wurtzite MgTe
functional: r²SCAN+rVV10
E_f: -1.03 eV atom⁻¹
measured: formation enthalpy = -208 kJ/mol (wurtzite (B4), 298 K)

Li₂PbMg₃O₆ in C2/m
functional: r²SCAN
E_f: -2.28 eV atom⁻¹

Th₃P₄ in I4̄3d
functional: HSE
E_f: -1.64 eV atom⁻¹
measured: formation enthalpy = -273 kcal/mol, or -1.691 eV/atom (single crystal, 298 K)

Sc₃CoRu₃In in R3̄m
functional: r²SCAN
E_f: -0.43 eV atom⁻¹

Ba₇PbMn₆O₂₀ in Cm
functional: r²SCAN+U
E_f: -2.48 eV atom⁻¹

VSi(BO₃)₂ in R3̄
functional: r²SCAN+U
E_f: -2.67 eV atom⁻¹

TlGeTe₂ in P4̄2₁m
functional: r²SCAN+rVV10
E_f: -0.14 eV atom⁻¹

RuOsGa₂Al₂ in P4mm
functional: r²SCAN
E_f: -0.48 eV atom⁻¹